optB86b-vdW run on BiRuIrTeSe2 in Pc, No. 7 finished: net magnetic moment = 0.0 μB/atom
DFT (r2SCAN) run on InAlS2 in I4/mcm, No. 140 finished: calculated least direct gap = 0.41 eV
DFT (r2SCAN) run on CaAgO2 in Cmce, No. 64 finished: bulk modulus = 101 GPa
DFT (r2SCAN) run on AlSiCN in Pmn21, No. 31, temperature: 300, grain: 20 finished: lattice thermal conductivity along c at 300 K by the Boltzmann equation in r2SCAN = 235.01 W/(m K)